When a Ga atom (neighbours O at 1.84, 1.87, 1.89 and 1.89 Å; nearest metal Ga at 3.14 Å; 2.99 Å from the defect) at an O vacancy holding one H (charge 0; as H on metal; the missing O was bonded to 2 Ga and 1 Zn; nearest metals Ga at 1.6 Å, Zn at 1.8 Å, Ga at 3.0 Å, Zn at 3.3 Å and Ga at 3.4 Å) in amorphous GaZnO_x (Ga/Zn = 2/1) is calculated with DFT-r2SCAN (remark: not checked against measurements; a learned potential made the glass; this method's Ga and In couplings were 30 to 70% too small in two measured radicals; the isotropic part lacks core polarization; this form is never the stable one in HSE06), the isotropic component of the ⁶⁹Ga hyperfine coupling tensor is 93.0 MHz, the ⁶⁹Ga hyperfine tensor principal component with the smallest absolute value is 88.0 MHz, the ⁶⁹Ga hyperfine coupling Ayy (intermediate-magnitude principal value) is 89.0 MHz and the gallium-69 principal hyperfine parameter A of largest magnitude is 101 MHz.